First-principles data

## diamond cubic Si (space group Fd3̄m, No. 227), tellurium–tellurium defect pair (Te(Si)–Te(Si)), charge +1, spin 1/2, about C3v symmetry, nucleus: Si with 4 Si at 2.34 to 2.36 Å, 5.75 Å from the atom with the most spin, mean of 3 alike
HSE results
remark: probably depends on the cell's size; the isotropic part lacks core polarization
smallest-magnitude principal value of the ²⁹Si hyperfine tensor: -17.4 MHz
middle principal silicon-29 HFC value by magnitude: -17.6 MHz
silicon-29 hyperfine interaction along the principal axis of strongest coupling: -18.5 MHz